Computed values

amorphous InGaZnO4 of low density (5.24 g/cm³), O atom (bonded to 1 Ga and 2 Zn; 3.46 Å from the defect) at interstitial H (charge +1; as a hydroxyl; nearest metals Ga at 2.4 Å, Zn at 2.5 Å, Ga at 2.7 Å, Ga at 3.4 Å and Zn at 3.5 Å) by r²SCAN (remark: such values missed their lab check; a learned potential made the glass) → ¹⁷O quadrupole coupling C_Q (eQV_zz/h) 5.02 MHz, electric-field-gradient (EFG) asymmetry η 0.10
tantalum nitride (TaN) in P-6m2, no. 187, boron interstitial defect, most stable site, B takes a site of N and pushes that atom out, B next to 1 N, host N displaced off the lattice sites by r²SCAN (remark: rough, from a coarse k-mesh) → relaxation volume ΔV_rel 12.5 Å3